Formula & Symmetry & System & Theory & Remark & Surface energy [J/m²] \\
\hline
CdHgSTe(11$\bar{2}$0) & P3m1, #156 & 8.7 Å thin film & PET-OMAD-S (machine-learned potential) & - & 0.1 \\
MnSTe(100) & Pca2$_{1}$, #29 & 5.9 Å thin film & GGA-PBEsol & - & 0.5 \\
GaNb$_{4}$Se$_{8}$(001) & F$\bar{4}$3m, #216 & 15.5 Å thin film & DFT-LDA & doubtful: it includes the strain energy of another functional's geometry & 0.6 \\
Mg$_{2}$SnSiN$_{4}$(100) & I$\bar{4}$, #82 & 4.7 Å thin film & PET-OMAD-S (machine-learned potential) & - & 1.6 \\
Mg3Li2Au & P-3m1 & (10-10) surface, 8.0 Å film & GGA-PBEsol & - & 0.9 \\
Hf$_{3}$TiCN$_{3}$(110) & P4mm, #99 & 9.0 Å thin film & GGA-PBE & - & 1.4 \\
ZrNiAl(10$\bar{1}$0) & P$\bar{6}$2m, #189 & 17.9 Å thin film & DFT-LDA & doubtful: it includes the strain energy of another functional's geometry & 2.6 \\
SiCO$_{4}$(010) & Cc, #9 & 7.8 Å thin film & MACE-MPA-0 (machine-learned potential) & - & -0.1 \\
α-plumbous fluoride(001) & Pnma, #62 & 11.5 Å thin film & MACE-MPA-0 (machine-learned potential) & - & 0.2 \\
W3Ge2Si4 & C2/m & (010) surface, 4.6 Å film & MACE-MPA-0 (machine-learned potential) & - & 1.6 \\
GaAl4As5 & Imm2 & (100) surface, 8.0 Å film & GGA-PBEsol & - & 0.8 \\
BaNi$_{2}$As$_{2}$(001) & C2/m, #12 & 3.9 Å thin film & MACE-MPA-0 (machine-learned potential) & - & 0.6 \\
NiAs-type ferrous telluride(11$\bar{2}$0) & - & 4.0 Å thin film & SevenNet-l3i5 (machine-learned potential) & - & 0.3 \\
Sc$_{4}$InN$_{5}$(010) & Immm, #71 & 4.5 Å thin film & SevenNet-l3i5 (machine-learned potential) & - & 0.9 \\
Rh & Fm-3m & (110) surface, 10.7 Å film & PET-OMAD-S (machine-learned potential) & - & 2.6 \\
LaCoSi(100) & P4/nmm, #129 & 10.1 Å thin film & DFT-LDA & doubtful: it includes the strain energy of another functional's geometry & 1.4 \\